Compound	Case	Theory	Remark	net charge of the adsorbed species by Bader partitioning [e]	Vacuum level shift ΔE_vac due to adsorption [eV]
H2O on dehydrated amorphous SiO2 with strained, exposed Si and 1.4 free OH/nm²	coverage 0.69 per nm², intact	r²SCAN+rVV10	one small patch, and a learned potential made the glass; the surface is metastable, as it has a lower form; at best metastable, as a reacted form is lower in r2SCAN+rVV10	0.00	-0.44